Simulation summary

InGaZnO₄ in the amorphous phase, Ga atom (bonded to 5 O at 1.88 to 2.00 Å), defect-free, quenched sample 3 by r2SCAN with semicore states (remark: such values missed their lab check; a learned potential made the glass) → C_Q(⁷¹Ga) -8.0 MHz